Calculated properties

| Compound | Space group | System | Theory | Remark | Result |
|---|---|---|---|---|---|
| NbTa$_2$P$_3$ | - | (10-10) film, about 10 Å thick ({11-20} on the underlying hexagonal axes), with W for the outermost Ta | DFT-PBEsol | - | WF 4.42 eV |
| SnCoCuS$_4$ | Imma, #74 | Al substitutional on Co, 1 in 4 | PET-OMat-S (machine-learned potential) | - | substitution energy -1.79 eV |
| Mg$_5$SrP$_4$ (11-20) | P-3m1, #164 | 4.2 Å film | HLE16 | - | VBM depth below vacuum 5.14 eV |
| GaAu$_2$PdSc$_4$ | R-3m, #166 | neutral Pd on the Au site, 32-atom cell, from the pure elements | r2SCAN+SOC | doubtful: it includes the strain energy of another functional's geometry | energy of formation -0.12 eV |
| SbAsTe3 | Pnma | sheet, 1 layer | PBEsol+D3 | - | EA 3.90 eV |
| InPt$_3$ | C2/m, #12 | neutral interstitial N atom, 32-atom cell, Pt-rich | DFT-PBEsol | doubtful: it relaxed to a cell whose proportions differ from the given one's by over 8% | energy of formation 2.77 eV |
| RuCo2Al | Fm-3m | (110) surface, 8.2 Å film | DFT-PBEsol | - | average nearest-neighbor distance ⟨d$_{NN}$⟩ 2.446 Å; slab thickness d between the centres of the outermost atoms 6.252 Å; shortest interatomic distance 2.411 Å |
| Cs2Li3GaO4 | Ibam | neutral Ga-on-Li antisite (site 1 of 2), 40-atom cell, from the pure elements | r2SCAN+D4 | - | energy of formation 4.14 eV |
| Cd3PbSSeTe2 | Fmmm, no. 69 | - | DFT-r2SCAN | - | mean atomic volume 26.6 Å^3/atom |
| TaFeSr$_2$O$_6$ | Fm-3m, #225 | neutral O vacancy, 30-atom cell, from the pure elements | r2SCAN+rVV10 | not the ground state; doubtful: the run may have ended in a false, metastable or unconverged electronic or spin state | energy of formation 5.14 eV |
| PbLa$_2$I$_2$ | P-3m1, #164 | - | optB86b-vdW | - | bulk modulus B$_0$ 21 GPa |
| Mo$_2$Nb$_2$Zr (001) | Cmcm, #63 | 4.7 Å film | HSE03 | - | near-Fermi-level density of states (DOS, window half-width ≈ 0.2 eV) 0.968 states/eV per atom |